Calculated properties

monoclinic Cd1 Mg1 O4 Sn2 [Pm, No. 6] was studied in PBEsol, where its mean distance from the Sn site to its 4 nearest neighbours equals 2.252 Å.

Within PBEsol, monoclinic C1 O4 Sn1 [Cc, No. 9] is found to have a mean distance from the Sn site to its 4 nearest neighbours of 2.001 Å.

Within PBEsol, SnCd3Zn4O8 [Cm] is found to have a mean distance from the Sn site to its 4 nearest neighbours of 2.114 Å.

Within PBEsol, monoclinic Ge2 N4 Sn1 [Cc, No. 9] is found to have a mean distance from the Sn site to its 4 nearest neighbours of 2.015 Å.

Within PBEsol, MgSn3O4 [Pm] is found to have a mean distance from the Sn site to its 4 nearest neighbours of 2.390 Å.

monoclinic Mg1 O2 Sn1 [Cm, No. 8] was studied in PBE, where its mean distance from the Sn site to its 4 nearest neighbours equals 2.494 Å.

monoclinic Ge5 Sn7 [Cm, No. 8] was studied in PBEsol, where its mean distance from the Sn site to its 4 nearest neighbours equals 2.720 Å.

monoclinic Si1 Sn11 [Cm, No. 8] was studied in PBE, where its mean distance from the Sn site to its 4 nearest neighbours equals 2.854 Å.

Sn3Si5 [C2/c] was studied in PBE, where its mean distance from the Sn site to its 4 nearest neighbours equals 2.658 Å.

Within PBEsol, monoclinic Ge5 Sn3 [Pm, No. 6] is found to have a mean distance from the Sn site to its 4 nearest neighbours of 2.633 Å.

monoclinic O6 Si2 Sn1 [C2, No. 5] was studied in r2SCAN, where its mean distance from the Sn site to its 4 nearest neighbours equals 1.934 Å.

monoclinic N2 O1 Si1 Sn1 [Cc, No. 9] was studied in PBEsol, where its mean distance from the Sn site to its 4 nearest neighbours equals 2.012 Å.

Within PBE, monoclinic Ge3 N8 Sn3 [Pm, No. 6] is found to have a mean distance from the Sn site to its 4 nearest neighbours of 2.030 Å.

Within PBE, SnSi11 [Cm] is found to have a mean distance from the Sn site to its 4 nearest neighbours of 2.561 Å.

monoclinic Cd1 O6 Sn1 Zn4 [Cm, No. 8] was studied in PBE, where its mean distance from the Sn site to its 4 nearest neighbours equals 2.275 Å.

monoclinic Si7 Sn5 [Cm, No. 8] was studied in PBEsol, where its mean distance from the Sn site to its 4 nearest neighbours equals 2.642 Å.

SnGe2Si3N8 [C2] was studied in r2SCAN, where its mean distance from the Sn site to its 4 nearest neighbours equals 1.984 Å.

Within PBEsol, monoclinic Si7 Sn1 [Cm, No. 8] is found to have a mean distance from the Sn site to its 4 nearest neighbours of 2.524 Å.

monoclinic O3 Sn1 Zn2 [C2, No. 5] was studied in PBEsol, where its mean distance from the Sn site to its 4 nearest neighbours equals 2.325 Å.

Within PBEsol, monoclinic Ag2 Sn1 Te3 [Cc, No. 9] is found to have a mean distance from the Sn site to its 4 nearest neighbours of 2.812 Å.

monoclinic S2 Se1 Sn2 Zn1 [Cm, No. 8] was studied in LDA, where its mean distance from the Sn site to its 4 nearest neighbours equals 2.817 Å.

Ge5SnN8 [Pm] was studied in PBE, where its mean distance from the Sn site to its 4 nearest neighbours equals 2.007 Å.

monoclinic C5 Pb2 Sn3 [C2, No. 5] was studied in PBE, where its mean distance from the Sn site to its 4 nearest neighbours equals 2.206 Å.

Within PBEsol, SnO2 [C2/c] is found to have a mean distance from the Sn site to its 4 nearest neighbours of 1.998 Å.